Computed values

Q: What does HSE06-D3(BJ)//r2SCAN+rVV10 give for the etch reaction ZnF2(s) + 2 HCOOH(g) → Zn(HCOO)2(g) + 2 HF(g) of ZnF2 (bulk) in P42/mnm (remark: only r2SCAN+rVV10 has a lab check's verdict)?
A: The overall ΔE per removed atom is 2.07 eV.

Q: What does r2SCAN+rVV10//rev-vdW-DF2 give for SiHCl* on tetragonal MoSi2(110) (Mo/Si termination) (remark: the same calculation in rev-vdW-DF2 missed its lab check; some starts fell apart, so it may be short-lived)?
A: The formation energy w.r.t. SiH4(g) + HCl(g) + H2(g) is -1.98 eV.

Q: What does r2SCAN on HSE06 geometries give for a defect pair of an interstitial Cu atom and a substitutional Al impurity at the Si site in low quartz (silica) (charge +1, spin 1/2, about C1 symmetry, nucleus: Cu with 3 O at 1.86 to 1.99 Å, part of the defect and with the most spin)?
A: The ∫(ρ↑ − ρ↓) dV over the atom's Voronoi cell is 0.683 electrons.

Q: What does r2SCAN give for polar o-Hf0.5Zr0.5O2 with 6.25% of the cations replaced by Ga and 1.56% of the O sites left vacant as compensation (epitaxially strained to the (001) plane of the polar phase at +3% biaxial strain, in its own lowest-energy orientation, single Hf15Zr15Ga2O63 SQS) (remark: not checked against measurements)?
A: The smallest pseudocubic lattice constant is 4.964 Å, the median of the three pseudocubic lattice parameters is 5.189 Å and the longest pseudocubic lattice parameter is 5.422 Å.